Computed values

Compound  Symmetry  System  Theory  Remark  Result  experimental value
NaCl-type NpP  -  -  r²SCAN  -  near-Fermi-level density of states (DOS, window half-width ≈ 0.4 eV) 1.132 states/eV per atom; spin polarization near EF 69.70 %; largest local spin magnetic moment μ_spin 3.504 μ_B  ordered moment 1.8 μB (NaCl type, for Np, smaller of two moments in 3+3- structure)
Ag4 Mn3 Te8  R-3m  substitutional Bi on the Mn site, 1 in 6  r2SCAN+rVV10  -  near-Fermi-level density of states (DOS, window half-width ≈ 0.4 eV) 0.468 states/eV per atom; spin polarization near EF 45.15 %; total spin magnetic moment of the cell 18.16 μ_B; largest local spin magnetic moment μ_spin 4.175 μ_B  -
LT-TiPtGe  -  substitutional Mo on the Ge site, 25% Mo  PBEsol  doubtful: the moment doesn't fit the electron count, so bands are partly filled on this k-mesh  total spin magnetic moment of the cell 0.626 μ_B; largest local spin magnetic moment μ_spin 0.401 μ_B  -
Ba1 Ga1 Zn3(100) surface  I4mm  4.5 Å film  PBEsol  -  calculated bandgap 0.0 eV  -
AsSBr  P21/m  sheet, 1 layer  r2SCAN+D3(BJ)  -  conduction band minimum below the vacuum level 4.7 eV  -
ordered ZnS0.75Se0.25  Cm  substitutional I on the S site (site 1 of 6), 1 in 12  r²SCAN  doubtful: the cell, or its vacuum, may be too small for this result  calculated maximum gap around the Fermi energy 1.631 eV  -
Au1 Cu1 In4(101) surface  P4/mmm  3.7 Å film  HSE06  doubtful  work function φ 3.9 eV  -
CaNiRuGe2  I-4m2  (100) surface, 4.0 Å film  vdW-DF-C09  -  work function φ 4.1 eV  -